DFT results

## amorphous Si3N4 film surface (4.3 NH2/nm² and 4.3 NH/nm²) against amorphous SiO2 film surface (4.1 OH/nm²), initial uptake of MoCl5 after the inhibitor (dimethylamino)trimethylsilane (100 Pa; a full layer wherever it stays), under 10 Pa of precursor
transition-state theory on optB88-vdW//r2SCAN+rVV10 (no better than guessing on published processes) results
remark: r2SCAN+rVV10 missed its lab check on sticking probabilities; first steps on ideal surfaces, not a film's selectivity; one patch of a glass that a learned potential made; the slab has a lower form; this approach missed its lab check on selectivity
log10 of the uptake rate ratio of Si3N4 to SiO2 at 250 °C: 13.7